Crystal	Symmetry	Theory	Remark	Result
CaPd4In2Ga	R-3m	r²SCAN	metallic, and in good metals electrons carry most of the heat	bulk over shear modulus 2.91; longitudinal sound speed 3.36 km/s; transverse sound speed 1.63 km/s; mean sound speed 1.83 km/s; Debye temperature 208 K; minimum lattice thermal conductivity 0.54 W/(m K)
NaBaUN₃	C2/c, #15	r²SCAN	-	hole mass (at 8° from c) 1.3 m_e; hole mass (along b) 3.5 m_e; hole mass (at 8° from the normal to the bc plane) 4.4 m_e
TbAu2Al2	P4/nmm	r²SCAN	-	colour CIELAB (L*) 75; colour CIELAB (a*) 7; colour CIELAB (b*) 4; colour CIELAB (C*) 8
LaNiGa2	Cmmm	r²SCAN	-	mean Bader charge (La) 1.48 e; mean Bader charge (Ni) -0.64 e; mean Bader charge (Ga) -0.42 e